Simulation summary

Task: estimate the r2SCAN result for a Ga atom (bonded to 4 O; 2.70 Å from the defect) at an O vacancy holding one H (charge -1; as H on metal; the missing O was bonded to 3 Ga; nearest metals Ga at 1.8 Å, Ga at 1.8 Å, Ga at 1.9 Å, Zn at 3.6 Å and Ga at 3.6 Å) in amorphous Ga-Zn-O with Ga:Zn = 5:1 (remark: such values missed their lab check; a learned potential made the glass; metals trap two of the electrons).
Answer: ⁷¹Ga quadrupolar coupling constant C_Q 19.5 MHz and EFG asymmetry parameter η 0.05

Q: What does TASK on r2SCAN+rVV10 geometries give for a shorted capacitor of polar (Pca21) Hf0.5Zr0.5O2 (001) between Si-ended CoSi2(001) electrodes (8 cation planes thick, ordered alloy, fluorite-type CoSi2 strained to fit the film, abrupt single-domain model, polarization counted from cubic fluorite, with 1 O removed for each outermost cation at its top interface, polarized away from the top interface) (remark: not checked against measurements; the electrode is strained by up to 5.1%)?
A: The Ez in the film (+z along the out-of-plane polarization) is 0.7 MV/cm.

Q: What does HSE06 give for the Ca–Zn complex (CaAl–ZnAl) in alpha-aluminum oxide (most favourable atomic arrangement for each defect charge) (remark: the pair may not be bound; not checked against measurements)?
A: The trace of the relaxation volume tensor for q = -2, EF at the VBM is 19.9 Å3, the relaxation volume of the defect with charge -2, electron chemical potential at the CBM is 3.5 Å3, the formation energy shift per percent of tensile biaxial (001) strain, q = -2, at EF = EV is -717 meV/%, the rate of change of the formation energy with uniaxial-stress tensile strain along [100], q = -2, Fermi energy at the valence band edge, lowest value over orientations is -267 meV/% and the max ∂E_form/∂ε for [100] uniaxial stress, tension positive, maximum taken over orientations, charge state q = -2, εF = VBM is -233 meV/%.

Task: estimate the rev-vdW-DF2//r2SCAN+rVV10 result for the ligand transfer F* + CH3COOH → CH3COO* + HF, which hands CH3COO to a top Hf atom (originally bonded to 5 F and 3 O) on fluorinated (1̄11) facet of m-HfO₂ carrying 18.3 F per square nanometre (A = 1.31 nm² per surface cell) (remark: not checked against measurements; the starting site has a lower form; the surface is metastable, as it has a lower form).
Answer: reactant adsorption energy before reaction (negative means binding) -1.23 eV

Q: What does RPBE give for Mo diffusion along the Rh(111)/Ti-terminated TiN(111) coincidence interface (surface cell ratio 16:13, misorientation 13.9°, ε1 = -0.4% and ε2 = -0.4% in TiN) (remark: the same calculation in r2SCAN missed its lab check; an idealized interface; metastable, as the host can rebuild around the defect)?
A: The ΔE_seg (reference: most stable solute site in bulk Rh, negative = segregation favored) is 0.18 eV.

Task: estimate the RPBE ΔSCF on r2SCAN+rVV10 geometries result for an F atom (bonded to Ta; F-Ta 1.86 Å; one of 2 alike) of intact adsorbed TaF5 on clean (010) face of orthorhombic NiSi (Pnma, shortest axis b) (surface coverage 0.89 nm⁻²) (remark: not checked against measurements; the thin slab distorts; the surface is metastable, as it has a lower form; partly dissociated, with a bond stretched by over 18%; at best metastable, as a reacted form is lower).
Answer: ΔEB(F 1s) + Φ(adsorbate-free surface), relative to the average over 5 F bonded to Ta in gaseous TaF₅ -3.45 eV

Task: estimate the r2SCAN+rVV10 on rev-vdW-DF2 geometries result for an ordered monolayer of the alcohol C8H18O (R-OH → RO* + H*, R = octyl, H* on a surface anion) on clean (110) facet of RuO₂ (3.4 molecules/nm², 2 per cell) (remark: not checked against measurements; r2SCAN+rVV10's magnetism here may be an artefact; without spin, though the layer may be magnetic).
Answer: average reaction energy per adsorbate (uncoated surface and gas as reference, negative = favourable) -2.39 eV

Q: What does r2SCAN+rVV10 give for rs-Zn₀.₆₇Mg₀.₃₃O with 4.17% In and 2.08% charge-compensating vacancies on the cation sites (zero pressure, one Zn₂₉Mg₁₆In₂O₄₈ SQS)?
A: The mean net Bader charge of Zn is 1.32 e, the mean net Bader charge of Mg is 1.75 e, the mean net Bader charge of In is 1.92 e and the mean net Bader charge of O is -1.46 e.

Q: What does rev-vdW-DF2 give for the reaction Ni(CH2CHCH2)(CH2CHCH)* → Ni(CH2CHCH2)* + CH2CHCH* on Al-terminated Ni2Al3(10-11) (remark: this method missed its lab check; the saddle has no imaginary mode on a rigid slab; the barrier may be far too high, as the path may not begin at the reactant's lowest pose)?
A: The activation barrier relative to the adsorbed reactant is 0.43 eV.

Q: What does HSE06-D3(BJ)//r2SCAN+rVV10 give for the reaction Al* + pyridine(g) → Al(py)* (py = pyridine) at a top Al atom (originally bonded to 6 F) on α-AlF3(01-12) at its sixfold site (1.92 nm² cell) (remark: not checked against measurements; a state may be metastable)?
A: The ΔE_rxn for the ligand-uptake step is -1.83 eV.

Q: What does LAK on r2SCAN geometries give for an O atom (bonded to 2 In and 2 Zn; 3.57 Å from the defect) at an O vacancy with one H 2.4 Å away (charge -1; as H on metal; the missing O was bonded to 2 In and 2 Zn; the metals nearest to the vacant site are In at 1.8 Å, Zn at 2.2 Å, In at 2.4 Å, Zn at 2.4 Å and Zn at 3.5 Å) in amorphous In-Zn-O with In:Zn = 1:2 (remark: such values missed their lab check; a learned potential made the glass; it may ionize in a larger cell; metals trap two of the electrons, and in HSE06 such forms are almost never as stable as charge +1)?
A: The ¹⁷O quadrupolar coupling constant C_Q is -1.25 MHz.

Task: estimate the r2SCAN-D4//ωB97X-D3(BJ) result for the gas-phase dissociation MnCp(CO)(PH3) → MnCp(PH3) + CO (remark: not checked against measurements; a ground state's spin is unsure).
Answer: BDE at 0 K 1.79 eV

Task: estimate the PBEsol at r2SCAN's lattice result for the As–Cl complex (AsTe–ClTe) in zinc-blende cadmium telluride in #216 (q = 0, point group Cs) (remark: the structure may be metastable in r2SCAN).
Answer: Cl–Cd separation averaged over 3 neighbours of the defect's chlorine atom (64-site supercell, single-k-point sampling) 2.776 Å

Task: estimate the HSE06 on r2SCAN+rVV10 geometries result for wurtzite-type AlN with calcium substituted on 16.7% and silicon on 16.7% of the cation sites ((0001) epitaxial film, +3% biaxial strain, alloy modeled by one Al₃₂Ca₈Si₈N₄₈ SQS, polarization reversal of 48 formula units along the lowest path found without constraints).
Answer: calculated E_gap (at the transition state) 3.50 eV

Task: estimate the r2SCAN result for a Ti atom (bonded to 5 N at 2.06 to 2.15 Å and 1 O at 2.12 Å; bonded to the added O; 2.2 Å into the electrode from the electrode's outer plane) at O on N's site (in the electrode's outer plane) in a stack of a-SiO₂ between two TiN(001) contacts (1.7 extra O/nm²) (remark: one small model of the interface).
Answer: topological (Bader) charge of Ti in the ground state 1.86 e

Task: estimate the r2SCAN+rVV10 result for the reaction Ga* + 3 F* + Zn(C2H5)2(g) → Ga vacancy + GaF2(C2H5)(g) + ZnF(C2H5)(g) at a top Ga atom (originally bonded to 6 F) on six-coordinated surface site of GaF₃(011̄2) (A = 2.01 nm² per surface cell) (remark: this method missed its lab check on which materials etch).
Answer: ΔE_rxn per atom removed (overall reaction) 3.94 eV